optB88-vdW predicts that neutral zinc on the vanadium site (Zn_V) in tetragonal V2Ir3Zn (P4/mmm) (24-atom supercell, referenced to the pure elements) (remark: doubtful: it includes the strain energy of another functional's geometry) has an energy of formation of 0.78 eV.
MS-PBEl predicts that a neutral gallium monovacancy (VGa) (site 5 of 5) in monoclinic ordered In0.375Ga0.625As (Pm) (32-atom supercell, referenced to the pure elements) (remark: doubtful: it includes the strain energy of another functional's geometry) has an energy of formation of 3.04 eV.
optB88-vdW predicts that a neutral tungsten monovacancy (VW) (site 1 of 2) in monoclinic NbW2MoSe8 (Cm) (24-atom supercell, referenced to the pure elements) (remark: doubtful: it includes the strain energy of another functional's geometry) has an energy of formation of 3.27 eV.
SevenNet-0 (machine-learned potential) gives neutral arsenic on the sulfur site (AsS) (site 1 of 2) in rhombohedral Y8As3PS4 (R-3m) (32-atom supercell, referenced to the pure elements) an energy of formation of 1.15 eV.
PET-OMAD-S (machine-learned potential) predicts that a neutral Ga vacancy in Y2Ir3Ga (R-3m) (24-atom cell, from the pure elements) has an energy of formation of 3.08 eV.
r2SCAN meta-GGA predicts that a neutral native zinc interstitial (Zn_i) in monoclinic Zr4Zn2In5 (P2/m) (33-atom supercell, referenced to the pure elements) has an energy of formation of 0.82 eV.
DFT-LDA gives a neutral Ag interstitial in Ag2GeTe3 (Cm) (30-atom cell, from the pure elements) (remark: doubtful: it includes the strain energy of another functional's geometry) an energy of formation of 0.44 eV.
r²SCAN+rVV10 predicts that a neutral Se vacancy (site 5 of 7) in Hf3SnSSe7 (P3m1) (36-atom cell, from the pure elements) (remark: doubtful: it includes the strain energy of another functional's geometry) has an energy of formation of 4.10 eV.
DFT (PBEsol) gives a neutral niobium monovacancy (VNb) (site 1 of 5) in tetragonal TaNb14Mo (P4/mmm) (32-atom supercell, referenced to the pure elements) an energy of formation of 3.02 eV.
rVV10 predicts that neutral gold on the tin site (AuSn) in tetragonal Pd9AuSn2 (P4/mmm) (24-atom supercell, referenced to the pure elements) (remark: doubtful: it includes the strain energy of another functional's geometry) has an energy of formation of 1.33 eV.
vdW-DF2 gives a neutral aluminum monovacancy (VAl) (site 1 of 6) in monoclinic Ta2NbNi3Al6 (Cm) (36-atom supercell, referenced to the pure elements) (remark: doubtful: it includes the strain energy of another functional's geometry) an energy of formation of 0.95 eV.
rVV10 predicts that a neutral Sc vacancy in ScTaO4 (P2/m) (24-atom cell, from the pure elements) has an energy of formation of 12.98 eV.
BEEF-vdW gives a neutral Se vacancy (next to 2 Sn and 1 Ti) in TiSn2PtSe8 (P2/m) (24-atom cell, from the pure elements) (remark: doubtful: it includes the strain energy of another functional's geometry) an energy of formation of 0.63 eV.
HSE06 hybrid DFT predicts that a neutral niobium monovacancy (VNb) (site 3 of 3) in tetragonal Nb5Ru (P4/mmm) (24-atom supercell, Nb-rich conditions) (remark: doubtful: it includes the strain energy of another functional's geometry) has an energy of formation of 3.51 eV.
r2SCAN meta-GGA gives a neutral native magnesium interstitial (Mg_i) in hexagonal SrMg6Zn4 (P-6m2) (33-atom supercell, referenced to the pure elements) an energy of formation of 1.74 eV.
HSE06 hybrid DFT predicts that neutral niobium on the vanadium site (Nb_V) in trigonal HfNb2VN4 (P3m1) (32-atom supercell, referenced to the pure elements) (remark: doubtful: it includes the strain energy of another functional's geometry) has an energy of formation of -0.87 eV.